HfGe2 (hafnium digermanide) (I41/amd), (116) surface plane; RPBE; adsorption energy of whole H2 in RPBE -0.22 eV
Ti4PdZnGa10 (P4/mmm), (101) surface plane; RPBE; adsorption energy of whole H2 in RPBE -0.23 eV